First-principles data

Q: What does r²SCAN on HSE06 geometries give for a defect pair of an oxygen-site vacancy and silicon replacing aluminum in α-alumina (#167) (charge 0, spin 1/2, about C1 symmetry, nucleus: O with 3 Al at 1.81 to 1.90 Å, 2.2 Å from the atom with the most spin) (remark: this charge is never the stable one; in a test radical the isotropic part was over 25% off the all-electron value)?
A: The ¹⁷O isotropic hyperfine coupling constant is -51.2 MHz and the b(¹⁷O) in A∥ = a + 2b is -6.80 MHz.

Q: What does DD-PBE0 on HSE06 geometries give for a defect pair of a hydrogen interstitial and magnesium replacing gallium in monoclinic gallium oxide (charge +1, spin 1/2, on the Ga site with 6 O at a mean 2.00 Å, about C1 symmetry, nucleus: O with 3 Ga at 1.84 to 1.97 Å, 3.04 Å from the atom with the most spin)?
A: The ¹⁷O isotropic hyperfine coupling constant is -3.92 MHz, the b(¹⁷O) in A∥ = a + 2b is -3.79 MHz, the ¹⁷O quadrupolar coupling constant CQ is 4.71 MHz and the net spin within the atom's Voronoi cell is 0.019 electrons.

Q: What does PBEsol on HSE06 geometries give for a tungsten interstitial in baddeleyite-type hafnium oxide (charge +3, spin 1/2, about C1 symmetry, nucleus: O with 1 W at 2.05 Å and 3 Hf at 2.17 to 2.19 Å, 2.05 Å from the atom with the most spin)?
A: The ¹⁷O isotropic hyperfine coupling constant is -0.06 MHz, the b(¹⁷O) in A∥ = a + 2b is -7.46 MHz and the net spin within the atom's Voronoi cell is 0.063 electrons.

Task: estimate the HSE result for La on Zr's site in HfZrO4 (Pc) (polar orthorhombic phase, Hf and Zr in alternate (001) planes, charge +1, spin 1, about C1 symmetry, nucleus: O with 2 Zr at 2.15 to 2.22 Å, 1 Hf at 2.23 Å and 1 O at 2.31 Å, with the most spin) (remark: a lower, rearranged state exists; the defect's images may have set the spin's place).
Answer: ¹⁷O isotropic hyperfine coupling constant -28.1 MHz, b(¹⁷O) in A∥ = a + 2b -47.3 MHz, ¹⁷O quadrupolar coupling constant CQ -9.45 MHz, EFG asymmetry parameter η 0.08, net spin within the atom's Voronoi cell 0.599 electrons and PAW-sphere s spin population of the atom 0.011 electrons

Task: estimate the PBEsol on HSE06 geometries result for C on Si's site next to a vacancy of O in α-quartz SiO2 (P3221) (charge +1, spin 1/2, about C1 symmetry, nucleus: O with 2 Si at 1.62 Å, 1.62 Å from the atom with the most spin, the lower in isotropic coupling's size of 2 such) (remark: this charge is never the stable one).
Answer: ¹⁷O isotropic hyperfine coupling constant -88.9 MHz, b(¹⁷O) in A∥ = a + 2b -7.18 MHz, ¹⁷O quadrupolar coupling constant CQ -5.20 MHz and net spin within the atom's Voronoi cell 0.055 electrons

Q: What does PBEsol on HSE06 geometries give for an oxygen divacancy in monoclinic zirconia (#14) (charge +1, spin 1/2, on the O site with 4 Zr at a mean 2.21 Å and the O site with 3 Zr at a mean 2.09 Å, about C1 symmetry, nucleus: O with 4 Zr at 2.14 to 2.30 Å, 6.09 Å from the atom with the most spin)?
A: The ¹⁷O isotropic hyperfine coupling constant is -13.4 MHz, the b(¹⁷O) in A∥ = a + 2b is -1.41 MHz, the ¹⁷O quadrupolar coupling constant CQ is -0.95 MHz and the net spin within the atom's Voronoi cell is 0.011 electrons.

Task: estimate the DD-PBE0 on HSE06 geometries result for a defect pair of nitrogen replacing oxygen and germanium replacing indium in bixbyite indium oxide (charge +3, spin 1/2, on the In site with 6 O at a mean 2.19 Å, about C1 symmetry, nucleus: O with 1 N at 1.35 Å and 2 In at 2.30 to 2.33 Å, 1.35 Å from the atom with the most spin).
Answer: ¹⁷O isotropic hyperfine coupling constant -22.2 MHz, b(¹⁷O) in A∥ = a + 2b -40.0 MHz, ¹⁷O quadrupolar coupling constant CQ -11.4 MHz and net spin within the atom's Voronoi cell 0.222 electrons

Q: What does PBEsol on HSE06 geometries give for a defect pair of a hydrogen interstitial and nitrogen replacing oxygen in wurtzite zinc oxide (#186) (charge +1, spin 1/2, about Cs symmetry, nucleus: O with 4 Zn at 1.89 to 2.00 Å, 3.21 Å from the atom with the most spin)?
A: The ¹⁷O isotropic hyperfine coupling constant is -3.07 MHz, the b(¹⁷O) in A∥ = a + 2b is -8.06 MHz, the ¹⁷O quadrupolar coupling constant CQ is -0.48 MHz and the net spin within the atom's Voronoi cell is 0.048 electrons.